Calculated properties

LC-ωPBE-D3(BJ)/SMD//B3LYP-D4 predicts that the aqueous oxidation of the Ge-Si bond of GeH2(SiH3)-SiH3 (a cluster model of SiGe) by H2SO5 (3 further explicit waters, etchant at 1 mol/L, its parts already together, one-step oxidation) (remark: this method missed its lab check; the change with temperature is unreliable; ωB97M-V's barriers for Ge and SiGe are far above those from measured etch rates) has a lg(k/s⁻¹) per bond from Eyring theory at 80 °C and c(preassociated etchant) = 1 mol/L of -10.3 and a lg(k/s⁻¹) per bond from Eyring theory at 130 °C and c(preassociated etchant) = 1 mol/L of -8.5.
CCSD(T)//ωB97X-D3(BJ) gives the gas-phase dissociative ionization e⁻ + RuO4 → RuO3 + O⁺ + 2 e⁻ (remark: not checked against measurements; some of this molecule's thresholds have a large triples correction) a thermodynamic threshold (T = 0 K) of 17.39 eV.
DFT (r2SCAN) gives C(O) in monoclinic hafnium(IV) oxide (net charge +3, oxygen site of coordination number 3, defect symmetry C1) a mean separation of the defect's carbon atom from 2 neighbouring oxygen atoms of 1.402 Å and a net μ_spin of 1 μB.
unimolecular rate theory on ωB97M(2)//PBE0-D3(BJ) gives gaseous CH3CH(CH3)NCCHNC(CH3)CH3 (10 Pa in N2 carrier gas at 100 Pa) (remark: the same calculation in ωB97M-V missed its lab check on main-group rates; faster routes may be missing) a log10 of an upper bound on the total one-step unimolecular decomposition rate in s⁻¹ at 100 °C of -5.8, a log10 of an upper bound on the total one-step unimolecular decomposition rate in s⁻¹ at 200 °C of -0.2, a log10 of an upper bound on the total one-step unimolecular decomposition rate in s⁻¹ at 300 °C of 3.4, a log10 of an upper bound on the total one-step unimolecular decomposition rate in s⁻¹ at 400 °C of 5.5 and a lower bound on the temperature at which the total one-step unimolecular decomposition rate reaches 0.01 s⁻¹ of 165 °C.
r²SCAN+rVV10 on rescaled r²SCAN geometries predicts that Ar(i) in nickel monoaluminide (NiAl) (space group No. 221) (argon pressure of 1 bar, provided no compound is formed) (remark: not checked against measurements; the small cell strains the interstitial, raising its energy) has a common logarithm of the equilibrium Ar-to-host atom ratio in solid solution at 100 °C of -164.7, a common logarithm of the equilibrium Ar-to-host atom ratio in solid solution at 400 °C of -94.1 and a common logarithm of the equilibrium Ar-to-host atom ratio in solid solution at 800 °C of -61.3.
r²SCAN+rVV10 predicts that the reaction Ge (adatom) + Si (top layer) → Ge (top layer) + Si (adatom) (an adatom's exchange into the top layer) on bare Si(001)-2×1 surface (cell cross-section 2.36 nm² parallel to the surface) (remark: a bare dimer is flat rather than buckled in some state) has a zero-point vibrational energy (ZPVE) correction to the reaction energy of -0.01 eV.
PBE0-D3(BJ)//ωB97X-D3(BJ) gives the gas-phase dissociative ionization e⁻ + PH2(OEt) → PH2⁺ + OEt + 2 e⁻ (remark: not checked against measurements; a structure keeps a stray imaginary mode) a thermodynamic threshold (T = 0 K) of 13.15 eV.
rev-vdW-DF2//r²SCAN+rVV10 predicts that the reaction Rh* + 2 HCl(g) + 2 CO(g) → RhCl2(CO)2(g) + H2(g) at the added Rh atom (originally bonded to 3 Rh) on Rh(111) carrying one adatom (simulation cell with a 1.55 nm² cross-section parallel to the surface) (remark: not checked against measurements; its electronic state is in doubt; r2SCAN+rVV10's magnetism here may be an artefact) has an overall reaction energy, normalized per atom removed of -2.00 eV.